First-principles data

crystal, symmetry, case, functional, remark, result
m-zirconia, -, "Se_{O}, on O bonded to 3 Zr at 2.09 Å on average, magnetization 0 μB per cell at charge +2 and 1 μB per cell at charge +1, not the lowest-energy form at charge +2", DD-r²SCAN, it has rearranged away from the named sites; one charge is never the lowest (negative U); the host also self-traps holes; such values missed their lab check, "vertical transition energy for radiative hole capture, initial charge state +1 0.93 eV; vertical valence-band-to-defect transition energy, initial charge +2 4.99 eV"
3C-silicon carbide, -, "B_{C}, overall spin moment 1 μB when the defect charge is 0, 0 μB when it is -1", HISS, such values missed their lab check, "vertical emission energy for radiative electron capture at charge state 0 1.32 eV; Franck-Condon photoionization energy for electron release from charge -1 2.31 eV; vertical transition energy for radiative hole capture, initial charge state -1 0.45 eV; vertical valence-band-to-defect transition energy, initial charge 0 1.44 eV"
low quartz (silica), -, "P_{Si}-V_{Si} complex, net spin moment: 1 μB for charge -2, 0 μB for charge -3, metastable defect configuration for charge -3", DD-r²SCAN, one charge is never the lowest (negative U); an unsure charge correction; such values missed their lab check, "vertical emission energy for radiative electron capture at charge state -2 1.62 eV; Franck-Condon photoionization energy for electron release from charge -3 5.12 eV; vertical transition energy for radiative hole capture, initial charge state -3 5.46 eV; vertical valence-band-to-defect transition energy, initial charge -2 8.96 eV"
c-indium oxide, -, "Mg_{In}, In site with O coordination number 6 and average bond distance 2.19 Å, supercell moment 2 μB for charge +1, 1 μB for charge 0", DD-r²SCAN, the same atoms are lower as another defect; such values missed their lab check, vertical emission energy for radiative electron capture at charge state +1 1.25 eV
beta-Ga2O3, C2/m, "Zr on Ga's site next to a vacancy of O, on the Ga site with 6 O neighbours at a mean 2.00 Å and the O site with 3 Ga neighbours at a mean 1.87 Å, net spin 0 μB at charge +1 and 1 μB at charge 0", HSE, the pair isn't bound at some charges; the host also self-traps holes; such energies were too low in their lab check, "vertical transition energy for radiative hole capture, initial charge state 0 2.88 eV"
cubic carbon, #227, "Ge_{C}-Mg_{C} complex, overall spin moment 1 μB when the defect charge is +1, 0 μB when it is 0", r²SCAN, it has rearranged away from the named sites; such energies were too low in their lab check, "vertical emission energy for radiative electron capture at charge state +1 4.10 eV; vertical valence-band-to-defect transition energy, initial charge +1 0.26 eV"
cubic boron nitride, #216, "Mg_{B}, overall spin moment 2 μB when the defect charge is +1, 1 μB when it is 0", HISS, such values missed their lab check, "vertical emission energy for radiative electron capture at charge state +1 5.88 eV; vertical valence-band-to-defect transition energy, initial charge +1 0.77 eV"
sapphire (alumina), -, "N_{i}, net spin moment: 1 μB for charge 0, 0 μB for charge -1, metastable defect configuration for charge -1", HSE, such energies were too low in their lab check, "vertical emission energy for radiative electron capture at charge state 0 2.56 eV; Franck-Condon photoionization energy for electron release from charge -1 5.80 eV; vertical transition energy for radiative hole capture, initial charge state -1 2.31 eV; vertical valence-band-to-defect transition energy, initial charge 0 5.55 eV"